First-principles data

cubic ZnAl₂O₄(100) on spinel ZnCr₂O₄(100) by r²SCAN+rVV10 → interfacial work of separation 6.19 J/m^2, smallest cross-interface atomic separation 1.89 Å, interfacial dipole 0.806 eV
hexagonal Re(0001) on rhombohedral ZnGeO₃(0001) by r²SCAN+rVV10 (remark: this method failed a lab check: work of separation) → interfacial work of separation 2.18 J/m^2
cubic CaO(100) on hexagonal MoSe₂(0001) by r²SCAN+rVV10 → interfacial work of separation 0.406 J/m^2, smallest cross-interface atomic separation 3.19 Å, interfacial dipole -0.553 eV
cubic PbTe(100) on zircon-type ZrSiO₄(110) by r²SCAN+rVV10 → interfacial work of separation 0.343 J/m^2, smallest cross-interface atomic separation 2.87 Å, interfacial dipole 0.0725 eV
rhombohedral Sb(011̄5) on β-Mo₂N(001) by r²SCAN+rVV10 → interfacial work of separation 1.97 J/m^2, smallest cross-interface atomic separation 2.75 Å, work function of the film minus that of the substrate 0.421 eV
tetragonal Cu₂WS₄(001) on tetragonal AlInAs₂(001) [zincblende (100)] by r²SCAN+rVV10 → interfacial work of separation 0.305 J/m^2, smallest cross-interface atomic separation 2.94 Å, interfacial dipole -0.184 eV
hexagonal Nb₄AlC₃(0001) on cubic SrCl₂(111) by r²SCAN+rVV10 (remark: this method failed a lab check: work of separation) → interfacial work of separation 0.961 J/m^2
Cmcm HfGe2(001) on C2/c Nb2O5(100) by r²SCAN+rVV10 (remark: this method failed a lab check: work of separation) → interfacial work of separation 1.14 J/m^2
trigonal La₂O₂Se(011̄1) on rhombohedral Ca₂PI(101̄4) by r²SCAN+rVV10 → interfacial work of separation 0.567 J/m^2, smallest cross-interface atomic separation 2.26 Å, interfacial dipole -0.181 eV
orthorhombic Mo₂C(111) on cubic RbBr(100) by r²SCAN+rVV10 (remark: this method failed a lab check: work of separation) → interfacial work of separation 0.664 J/m^2
Fm-3m Co2FeAl(110) on Fm-3m Co2FeSi(110) by r²SCAN+rVV10 → interfacial work of separation 5.65 J/m^2, smallest cross-interface atomic separation 2.36 Å, work function of the film minus that of the substrate -0.0886 eV
cubic GeTe(100) on SiC(110) [F4̄3m] by r²SCAN+rVV10 → interfacial work of separation 1.66 J/m^2, smallest cross-interface atomic separation 2.08 Å, interfacial dipole -0.269 eV
hexagonal Ti(0001) on cubic AlP(111)A by r²SCAN+rVV10 (remark: this method failed a lab check: work of separation) → interfacial work of separation 3.27 J/m^2
hexagonal VP(101̄0) on tetragonal Ca₂ZnN₂(110) by r²SCAN+rVV10 (remark: this method failed a lab check: work of separation) → interfacial work of separation 1.15 J/m^2
orthorhombic Y₃Ge₄(001) on bcc W(110) by r²SCAN+rVV10 → interfacial work of separation 3.48 J/m^2, smallest cross-interface atomic separation 2.60 Å, work function of the film minus that of the substrate -0.927 eV
R3m MoS2(0001) on Fm-3m LiBr(100) by r²SCAN+rVV10 → interfacial work of separation 0.246 J/m^2, smallest cross-interface atomic separation 3.63 Å, interfacial dipole -0.0205 eV